With r2SCAN+rVV10, we obtain for the band of the skeletal bend at CH bonded to two C (mixed with the C-C stretch of CH bonded to two C; the highest in wavenumber of 3 such; 2 modes per cell) at the reacting site after the step N-H* + SiPh(OMe)3 → N-SiPh(OMe)2* + MeOH on (0001)-oriented β-Si<sub>3</sub>N<sub>4</sub> with 6.0 NH<sub>2</sub> and 6.0 NH surface species per nm² (1.5 nm² cell) (remark: the product may have lower forms) a contribution of the assigned motion to the band of 43 %.

Calculations on the band of the Hf-Cl stretch of Cl bonded to Hf (2 modes per cell) at the reacting site after the step O-HfCl3* + tBuOH → O-HfCl2(OtBu)* + HCl (earlier: HfCl4 binds at O-H and loses Cl as HCl) on α-cristobalite SiO<sub>2</sub>(101) with a single-silanol density of 4.9 nm⁻² (1.6 nm² cell) with r2SCAN+rVV10 (remark: the product may have lower forms; less sure, as it couples to atoms that were held) yield a contribution of the assigned motion to the band of 52 %.

With r2SCAN+rVV10, we obtain for the band of the rock of SiH3 bonded to O (mixed with the skeletal bend at SiH3 bonded to O; 2 modes per cell) at the reacting site after the step O-H* + SiH3(NiPr2) → O-SiH3* + HNiPr2 on a-InGaZnO<sub>4</sub> with 6.9 surface OH sites per nm² (1.2 nm² cell) (remark: one small patch, and a learned potential made the glass; the product may have lower forms) a contribution of the assigned motion to the band of 75 %.

Calculations on the band of the skeletal bend at CH bonded to two C and Co (mixed with the antisymmetric Co-C stretch of CH bonded to two C and Co; the lower in wavenumber of 2 such; 2 modes per cell) at the reacting site after the step CoCp(CO)2 → Co(C5H5)(CO)* + CO* on pristine Ir(111) slab (1.0 nm² cell) with r2SCAN+rVV10 (remark: the product may have lower forms) yield a contribution of the assigned motion to the band of 72 %.